Zn at the Σ5 (001) twist grain boundary in bcc Mo, 1.01 solute atoms per nm² by r²SCAN (remark: this method missed its lab check) → segregation energy from its most stable site in bulk Mo (negative if bound) (most stable site) -0.56 eV
H diffusion along the coincidence interface of Mo(110) with Ta-terminated WC-type TaN(0001), matched at 15:14 surface cells, rotated by 0.4°, TaN strained by 1.4% and -0.7% by GGA-PBEsol (remark: the same calculation in r2SCAN missed its lab check; an idealized interface) → segregation energy from its most stable site in bulk Mo (negative if bound) -0.85 eV